Calculated properties

compound	symmetry	system	functional	remark	E_f [eV/atom]	observed
CoFe₄Ni₃	I4/mmm, no. 139	-	DFT-PBEsol	-	-0.02	-
LaBiSc2O6	P-3m1	-	DFT-PBE	doubtful: it includes the strain energy of another functional's geometry	-2.92	-
Cs₃O₈Ta	I4̄2m, no. 121	-	vdW-DF-cx	-	-1.73	-
Cs₂NbS₆Ta	Fm3̄m, no. 225	-	DFT-PBE	-	-0.95	-
W2Fe4ZnSn	R-3m	spins ferromagnetic	DFT-r2SCAN	doubtful: it includes the strain energy of another functional's geometry	0.32	-
51R-CSi	R3m, no. 160	-	MS2	doubtful: it includes the strain energy of another functional's geometry	-0.27	CSi (cubic, beta, F-43m): formation enthalpy -65.3 kJ/mol, or -0.338 eV/atom (298.15 K)
Br₃CsPb	Amm2, no. 38	-	PET-OMAD-S (machine-learned potential)	-	-1.41	-
Ga₂O₆ScY	P2₁/c, no. 14	-	DFT-PBEsol	-	-2.67	-
NiTi	P4/nmm, no. 129	-	MACE-MPA-0 (machine-learned potential)	-	-0.33	NiTi (B2, Pm-3m): formation enthalpy -67 kJ/mol
HfZrC2	P4/mmm	-	MACE-MPA-0 (machine-learned potential)	-	-0.95	-
Al₂In₄PSb₅	P3m1, no. 156	-	DFT-PBEsol	-	-0.06	-
F₇NiTl₄	F4̄3m, no. 216	-	PBE+U	-	-1.93	-
Al₂GaN₆Sc₃	Amm2, no. 38	-	DFT (LDA)	doubtful: it includes the strain energy of another functional's geometry	-1.69	-
O₆Pb₂TiZr	Fm3̄m, no. 225	-	MACE-MPA-0 (machine-learned potential)	-	-2.49	-
BaMg2P2	P-3m1	-	DFT-r2SCAN	-	-1.11	-
AuGaSeTe	P3m1, no. 156	-	PBE+D3(BJ)	-	-0.02	-
Ni2CuAl3	P4mm	-	PW91	-	-0.43	-
N₃NbTiZr	P3m1, no. 156	-	MACE-MPA-0 (machine-learned potential)	-	-1.48	-
Be₂ISb	P3m1, no. 156	-	PBE+D3(BJ)	-	0.11	-
N₂NbTa	Pmm2, no. 25	-	MACE-MPA-0 (machine-learned potential)	-	-1.09	-
PdCoGeSi	Pm	-	PET-OMat-S (machine-learned potential)	-	-0.42	-
Co₃Mg₂O₅	Imm2, no. 44	-	DFT-PBEsol	-	-1.43	-
NbO₄Ru	Cmmm, no. 65	-	DFT (LDA)	-	-2.23	-
Cu₁₀KY	P6/mmm, no. 191	-	PET-OMAD-S (machine-learned potential)	-	0.04	-